With vdW-DF2, we obtain for Al₂Cl₆ adsorbed on the bare (111) facet of Cu (adsorbed as the whole molecule, 1.14 per square nanometre) (remark: partly dissociated, with a bond stretched by over 18%; at best metastable, as a reacted form is lower in r2SCAN+rVV10) a shortest bond from adsorbate Al to surface Cu of 2.69 Å.